Computed values

Si, (Na_i–Zn_Si) defect complex, charge -1, atom: Si with 3 Si at 2.33 to 2.41 Å, 1 Zn at 2.45 Å and 1 Na at 2.72 Å, 2.4 Å from the defect | HSE06 ΔSCF on r²SCAN geometries (remark: such values missed their lab check; one k-point can split like atoms by about 0.3 eV; the frozen core may make Si's shifts 10 to 20% too large) | Si 2p XPS chemical shift relative to the defect-free host: -0.92 eV
wurtzite AlN with Ca on 4.17% of the cation sites and V on 2.08% of the cation sites, stress-free, one quasi-random Al45Ca2VN48 cell | HSE06 hybrid DFT | static dielectric tensor component ε11 = ε22 at constant strain (3 ∥ c): 8.30 | clamped static relative permittivity along the c axis: 9.94
the aqueous cleavage of the Ge-Si bond of GeH-Si at a corner of a ten-atom cage cut from silicon and capped with H, as on a (111) face, with Si elsewhere (a cluster model of SiGe) by OH⁻, 3 further explicit waters, etchant at 1 mol/L, direct path with no adduct | LC-ωPBE-D3(BJ)/SMD//B3LYP-D4 (remark: this method missed its lab check; the change with temperature is unreliable; ωB97M-V's barriers for Ge and SiGe are far above those from measured etch rates) | log10 of the per-bond transition state theory rate in s⁻¹ at 80 °C in 1 M etchant: -10.4
aqueous-phase [Ni(H2PO4)2(H2O)4], octahedral, triplet, ligand bound by 2 phosphoryl O, protonated at phosphoryl O ×4; ligand, in any protonation state: phosphate | B3LYP-D4/C-PCM with no outer waters | bond length r(O-H) at the H bearing the most positive charge: 0.973 Å | E_ZPE: 469.6 kJ mol⁻¹ | coordination number of the Ni center: 6